Within PBEsol, ordered In₀.₂₅Ga₀.₅Al₀.₂₅Sb (Aem2) is found to have a median optical transition energy E_med of 2.888 eV and a total energy with respect to the I-4-ordered phase of 1.979 meV per atom.
SrAuO₂ (C2/m) (uniaxially strained by -1.5% along [010], zero transverse strain) was studied in WC (remark: doubtful), where its direction-averaged hole mass m_h (harmonic mean) equals 1.358 m_0.